{"compound": "Pt4Se5STe2", "space_group": "P1, no. 1", "method": "r2SCAN+D3(BJ)", "volume [Å³ per atom]": 21.5}
{"compound": "HfWPd2Si2", "space_group": "Pmn21", "method": "HSE", "density of states within about 0.4 eV of the Fermi level [states/eV per atom]": 0.343}